Simulation summary

the bismuth cadmium sulfide Bi2CdS4 in C2/m was studied in HSE06, where its calculated band gap equals 2.0 eV.

Within r2SCAN+rVV10, Si2N2ICl in P21 is found to have a theoretical density of 3.36 g/cc, a ΔE vs. competing phases of 31 meV atom⁻¹ and a cohesive energy of 4.82 eV per atom.

Within r2SCAN+D4, bromine(III) fluoride (BrF3) in P212121 is found to have a theoretical density of 3.60 g/cc.

the ruthenium boride Ru5B7 in P-6m2 was studied in r2SCAN, where its magnetic moment equals 0.0 μ_B/atom.

TcNiH2 in R-3m was studied in r2SCAN, where its magnetic moment equals 0.0 μ_B/atom.

KInO2 in P63/mmc was studied in r2SCAN, where its magnetic moment equals 0.0 μ_B/atom.

Cs2CaGeCl6 in Fm-3m was studied in the Wannier-Mott model (on r2SCAN's masses and permittivity), where its exciton binding energy E_b (Wannier–Mott model) equals 0.490 eV and its a_exc (Wannier-Mott) equals 4.6 Å.

GeSiO3 in R-3 was studied in r2SCAN, where its average effective mass of holes with the r²SCAN functional equals 0.61 m0, its m*_DOS,e equals 3.85 m0, its electron effective mass in the lightest direction equals 0.88 m0, its m*_e along the heaviest axis equals 2.35 m0, its energy separation to the next conduction band at the CBM equals 1.24 eV and its DOS effective mass m_d* for holes equals 0.59 m0.